Computed values

Compound & Case & Theory & Remark & Result \\
\hline
transition state for diffusion of C into the Al-terminated θ-CuAl2(001) surface & 1.4 C atoms/nm², between its most stable site on the surface and that up to 2.15 Å deep & rev-vdW-DF2 & the highest saddle may be that of a move along the surface & h_C above the clean-surface top atomic plane 0.68 Å; QTAIM charge of C -1.79 e \\
subsurface interstitial C under the Si-terminated C49-TiSi2(021) surface & axes a < c < b, 1.2 C atoms/nm², most stable site up to 2.37 Å deep & rev-vdW-DF2 & the real surface would probably be partly covered by its own adatoms & h_C above the clean-surface top atomic plane -0.88 Å; minimum C–Si interatomic distance 1.91 Å; minimum C–Ti interatomic distance 2.01 Å; QTAIM charge of C -2.26 e \\